[GGA-PBEsol] SnY5Se4 in I4/m, (100) facet, t_film = 18.3 Å (remark: doubtful): density of states N(E) averaged over approximately EF ± 0.2 eV = 0.375 states/eV per atom
[LDA] AgNbZr2, (110) surface slab, ~7 Å thick, outermost Ag replaced by Li: density of states N(E) averaged over approximately EF ± 0.2 eV = 1.337 states/eV per atom
[r²SCAN] IrNdP in I4_1md: density of states N(E) averaged over approximately EF ± 0.2 eV = 0.589 states/eV per atom, DOS spin polarization near EF = 12.65 %, largest single-site spin moment (m_max) = 2.763 Bohr magnetons
[GGA-PBEsol] Zn3Hf2 in Cmcm: density of states N(E) averaged over approximately EF ± 0.2 eV = 0.801 states/eV per atom, GH = 68.56 GPa, VRH Young's modulus = 173.0 GPa, Poisson's ratio (Hill) = 0.262, longitudinal acoustic velocity (polycrystalline average) = 4.414 km/s, isotropic aggregate VS = 2.507 km/s
[GGA-PBEsol] Ag2Cu3 in R-3m, (10-11) surface, 4.7 Å film: density of states N(E) averaged over approximately EF ± 0.2 eV = 0.278 states/eV per atom
[LDA] CeO in Fm-3m: density of states N(E) averaged over approximately EF ± 0.2 eV = 1.760 states/eV per atom, average Fermi velocity = 1.469 10⁵ m/s
[r²SCAN] WNbB in Cmcm, (100) facet, t_film = 9.7 Å: density of states N(E) averaged over approximately EF ± 0.2 eV = 0.608 states/eV per atom
[GGA-PBEsol] Ti2Ag3 in P4/nmm, (100) surface, 10.0 Å film: density of states N(E) averaged over approximately EF ± 0.2 eV = 0.893 states/eV per atom, DOS spin polarization near EF = 1.71 %, largest single-site spin moment (m_max) = 1.207 Bohr magnetons
[r²SCAN] Ni4Pt4Co in I4/mmm, (100) facet, t_film = 7.9 Å: density of states N(E) averaged over approximately EF ± 0.2 eV = 0.791 states/eV per atom, DOS spin polarization near EF = -62.32 %, largest single-site spin moment (m_max) = 2.201 Bohr magnetons
[HSE12] Al3PtY3Si2 in P-62m, (10-10) facet, t_film = 11.8 Å (remark: doubtful): density of states N(E) averaged over approximately EF ± 0.2 eV = 0.187 states/eV per atom
[HSE] NdRh2Ge2 in I4/mmm: density of states N(E) averaged over approximately EF ± 0.2 eV = 0.974 states/eV per atom, DOS spin polarization near EF = 70.04 %, largest single-site spin moment (m_max) = 3.491 Bohr magnetons; vs experiment: ordered moment 3.02 μB (for Nd)
[r²SCAN] Cu4ScLa in P6/mmm, (10-10) facet, t_film = 3.7 Å (remark: doubtful): density of states N(E) averaged over approximately EF ± 0.2 eV = 0.860 states/eV per atom